AM05 gives alpha-Ti a density of states within about 0.2 eV of the Fermi level of 1.138 states/eV per atom and a mean Fermi velocity of 2.673 10⁵ m/s.

DFT-PBEsol gives MgZnSn (P63mc) a resistivity times mean free path, ρλ (in the basal plane) of 15.87 10⁻¹⁶ Ω m², a resistivity times mean free path, ρλ (along c) of 21.08 10⁻¹⁶ Ω m², a Poisson's ratio (Hill average) of 0.325, a longitudinal speed of sound in a polycrystal of 3.909 km/s, a transverse speed of sound in a polycrystal of 1.990 km/s and an elastic Debye temperature of 241.1 K.

DFT-HSE06 predicts that CuZn2Ge (P63/mmc) has a lowest optical phonon at the zone centre (negative if imaginary) of 41.94 cm⁻¹.

MACE-MPA-0 (machine-learned potential) predicts that Sn5Pb3O12 (P1) has a shear modulus (Hill average) of 32.08 GPa, a Young's modulus (Hill average) of 82.60 GPa, a highest zone-centre vibration of the computed cell of 557.5 cm⁻¹, an energy of mixing from Pb2O3 and Sn2O3 in the P21/c structure of 40.26 meV/atom, a Poisson's ratio (Hill average) of 0.287 and a longitudinal speed of sound in a polycrystal of 3.775 km/s.

DFT (LDA) predicts that Ti4Co3Cu (Pmmm) ([100], [010] shear strain component = +4.5%) has a density of states within about 0.2 eV of the Fermi level of 1.207 states/eV per atom and a largest spin moment on one atom of 0.000 μB.

DFT-PBEsol gives Mg2NbRh4In (P4/mmm) a formation energy of -0.55 eV/atom.

PET-OMat-S (machine-learned potential) predicts that SrLiZn (P4/nmm) (using the SrMgZn cell parameters) (remark: without LO-TO splitting) has a highest zone-center phonon of 269 cm-1.

Stillinger-Weber (force field) predicts that ordered Cd0.5Zn0.5S (P3m1) ((0001) biaxial strain, ε = -1%) has an energy relative to the unstrained cell of 2.163 meV/atom and a mean in-plane stress, positive in tension of -1.564 GPa.

PET-MAD-S 1.6 (machine-learned potential) gives Hf3Si5C8 (P3m1) an elastic constant C44 of 32.33 GPa, a Poisson's ratio (Hill average) of 0.319, a longitudinal speed of sound in a polycrystal of 6.504 km/s, a transverse speed of sound in a polycrystal of 3.352 km/s and an elastic Debye temperature of 482.9 K.

SCAN gives CoPdAu2In (P3m1) (remark: not the ground state) a magnetic moment of 0.42 μB/atom.

DFT-HSE06 predicts that ordered Ga2SnTe0.5S0.5 (I-4) has a calculated band gap of 0.53 eV.

TASK predicts that CrAg3Te4 (P-43m) has a density of states within about 0.2 eV of the Fermi level of 0.504 states/eV per atom, a spin polarisation near the Fermi level of 32.73 % and a largest spin moment on one atom of 3.299 μB.

r2SCAN+D3(BJ) predicts that LaHgHfP3 (P21/m) has a formation energy of -0.98 eV/atom.

DFT (LDA) gives ordered Cd0.75Zn0.25Te (Cm) a formation energy of -0.22 eV/atom.

DFT-r2SCAN predicts that ZnGa6SiN8 (P-42m) has a lowest optical phonon at the zone centre (negative if imaginary) of 146.7 cm⁻¹, a mean lattice thermal conductivity at 300 K of 68.52 W/(m K), a lattice thermal conductivity across the c axis at 300 K of 69.23 W/(m K), a lattice thermal conductivity along the c axis at 300 K of 67.10 W/(m K) and a mean lattice thermal conductivity at 300 K with a single isotope of each element of 72.67 W/(m K).

PBE0+SOC gives Cu2MgSiTe4 (I-4) a calculated band gap of 1.89 eV.